First-principles data

tetragonal CaCuN [#131] by r²SCAN → modulus of elasticity in shear 53 GPa, elastic modulus (E) 137 GPa
rhombohedral Co2Fe8Si [#166] by r²SCAN → compression modulus 181 GPa
tetragonal Ag2AsKO4 [#121] by r²SCAN+rVV10 → formation enthalpy -1.18 eV/atom
Sc3Rh4Zn [R-3m] by r²SCAN → volume 15.6 Å³ per atom